DFT results

MgPbO₂, 2D slab by PBE → E_vac − E_CBM 2.03 eV
BiSnSbTe₄, 2D slab, in-plane uniaxial ε = +3%, ⊥ shortest lattice translation, other dimensions kept constant by LAK (remark: doubtful) → E_vac − E_CBM 4.34 eV
GeSSe, sheet, on the lattice of SnSSe by PBE (remark: doubtful) → E_vac − E_CBM 5.86 eV
SnSSe, 2D slab by HSE06+SOC (remark: doubtful) → E_vac − E_CBM 5.29 eV
As2Se3, sheet, +2.4% biaxial strain in its plane by LDA → E_vac − E_CBM 3.74 eV
Zn3GeSSe2Te, sheet by PBE+rVV10L → E_vac − E_CBM 3.68 eV
WSSe, 2D slab, ε_biax = -2% in plane by PBEsol (remark: doubtful) → E_vac − E_CBM 3.28 eV
Bi₃SbTe₆, 2D slab, +1% uniaxial strain along the shortest lattice vector by HSE06@PBE → E_vac − E_CBM 4.34 eV
Sn₂ZrS₆, 2D slab by PBE → E_vac − E_CBM 5.71 eV
InTe, 2D slab by PBE → E_vac − E_CBM 4.05 eV
Mo₂WS₆, 2D slab, ε_biax = +1.6% in plane by rev-vdW-DF2 → E_vac − E_CBM 4.38 eV
TiSTe, 2D slab, ε_biax = +2% in plane by r2SCAN (remark: doubtful) → E_vac − E_CBM 5.00 eV
MoSeTe, 2D slab by HSE06 (remark: doubtful: the step to a band edge, which was taken from another method's bands, may not hold here) → E_vac − E_CBM 4.60 eV
Bi₂MgSe₄, 2D slab by PBEsol → E_vac − E_CBM 4.22 eV
Ga₂SeS, 2D slab by PBEsol+SOC (remark: doubtful) → E_vac − E_CBM 3.80 eV
SnYSbS₄, 2D slab by HSEsol (remark: doubtful) → E_vac − E_CBM 4.74 eV